{"formula": "aminated m-HfO2(001) slab carrying bridge-bonded NH2 (3.8 nm⁻²) and bridge-bonded OH (3.8 nm⁻²)", "case": "reaction O-H* + HfCl4 → O-HfCl3* + HCl at a full inhibitor layer of aniline (bound by aniline + NH2* → C6H6N* + NH3; 3.8 per nm²), less one molecule per cell,, 1.06 nm² cell", "xc": "optB88-vdW//r2SCAN+rVV10", "remark": "not checked against measurements; the slab has a lower form", "reaction energy (from the separated reactants to the separated products) [eV]": -0.68}